First-principles data

crystal & case & method & remark & change in adsorption energy from the clean surface (positive if weaker) [eV] \\
\hline
IrCp(CO)2 adsorbed on Ir(111) precovered with 5.6 NH per nm² & 1.61 nm² cell & optB88-vdW//rev-vdW-DF2 & the same calculation in rev-vdW-DF2 missed its lab check on clean surfaces; the layer rearranges into a lower form than its reference; an adsorbate's ring lies on the surface, and has nearly left its metal; the layer has a lower arrangement that the search missed; the search may have missed a lower arrangement of the layer; it binds differently on the clean surface & 1.03 \\
HCOOH adsorbed on the Mo(321) surface precovered with 3.0 × 10^14 (CH3)3CN/cm² & 1.67 nm² cell & rev-vdW-DF2 & this method missed its lab check on clean surfaces; the layer rearranges into a lower form than its reference; the search may have missed a lower arrangement of the layer; the clean surface's cell may differ in width & 0.35 \\
NH2NH adsorbed on the MeCp-precovered Rh(211) surface (1.7 MeCp/nm²) & 1.78 nm² cell & optB88-vdW//rev-vdW-DF2 & the same calculation in rev-vdW-DF2 missed its lab check on clean surfaces; the layer has a lower arrangement that the search missed; the clean surface was searched harder than the layer; the clean surface's cell may differ in width & 0.19 \\
AlH3(N(CH3)3) adsorbed on Ru(0001) precovered with 3.1 Me-amd per nm² & 1.59 nm² cell, Me-amd: N,N'-dimethylacetamidinate & RPBE//rev-vdW-DF2 & the same calculation in rev-vdW-DF2 missed its lab check on clean surfaces; it may split as it lands; the clean surface's cell may differ in width & 3.36 \\
SiH3Cl adsorbed on Si-terminated Mo3Si(110) with 8.9 × 10¹⁴ atoms/cm² of predeposited Si & 1.35 nm² cell & r²SCAN+rVV10//rev-vdW-DF2 & the same calculation in rev-vdW-DF2 missed its lab check on clean surfaces; it binds differently on the clean surface & 1.30 \\